Simulation summary

BaCaGa4O8 (Imm2, #44), neutral Ga-site vacancy, 28-site supercell | DFT-PBEsol | average outward movement of the atoms coordinating the defect site: 0.145 angstrom | maximum atomic displacement in the host lattice: 0.273 angstrom
Lu4NiCd (F-43m, #216), neutral Lu-site vacancy (next to 2 Ni), 24-site supercell | DFT-PBEsol | average outward movement of the atoms coordinating the defect site: -0.025 angstrom | maximum atomic displacement in the host lattice: 0.093 angstrom
Sr2Ni2SiGe (Pmm2, #25), neutral Ge-site vacancy, 24-site supercell | DFT-PBEsol | average outward movement of the atoms coordinating the defect site: 0.244 angstrom | maximum atomic displacement in the host lattice: 0.272 angstrom
Zr3MoC4 (R-3m), neutral C vacancy (next to 6 Zr), 32-atom cell | DFT-r2SCAN | average outward movement of the atoms coordinating the defect site: 0.077 angstrom | maximum atomic displacement in the host lattice: 0.184 angstrom
indium monoantimonide-I, neutral In on the Sb site, 32-site supercell | DFT-PBEsol | average outward movement of the atoms coordinating the defect site: -0.050 angstrom | maximum atomic displacement in the host lattice: 0.050 angstrom
GeSb2Te4 (R-3m), neutral Ge-on-Sb antisite, 28-atom cell | DFT-r2SCAN | average outward movement of the atoms coordinating the defect site: -0.110 angstrom | maximum atomic displacement in the host lattice: 0.239 angstrom
InAl2Sb3 (P3m1, #156), neutral Al-site vacancy (site 2 of 2), 24-site supercell | DFT-PBE | average outward movement of the atoms coordinating the defect site: -0.219 angstrom | maximum atomic displacement in the host lattice: 0.305 angstrom
InGaAsBi (R3m, #160), neutral As on the Bi site, 28-site supercell | DFT-PBEsol | average outward movement of the atoms coordinating the defect site: -0.198 angstrom | maximum atomic displacement in the host lattice: 0.204 angstrom
Zr2S3Se (P-3m1, #164), neutral Se-site vacancy, 36-site supercell | PBE+D3(BJ) | average outward movement of the atoms coordinating the defect site: 0.318 angstrom | maximum atomic displacement in the host lattice: 0.342 angstrom
Ir2AgCu2Al5 (Cm, #8), neutral Cu-site vacancy (10-fold site), 30-site supercell | DFT-PBE | average outward movement of the atoms coordinating the defect site: -0.034 angstrom | maximum atomic displacement in the host lattice: 0.295 angstrom
LaZnPO (P4/nmm, #129), neutral P-site vacancy, -2.4% biaxial epitaxial strain on (001) (ordered-phase indexing), 32-atom simulation cell | DFT-PBE | average outward movement of the atoms coordinating the defect site: -0.156 angstrom | maximum atomic displacement in the host lattice: 0.158 angstrom
WMoSe4 (P-3m1, #164), neutral Se on the Mo site, 36-site supercell | PBE+D3(BJ) | average outward movement of the atoms coordinating the defect site: 0.152 angstrom | maximum atomic displacement in the host lattice: 0.200 angstrom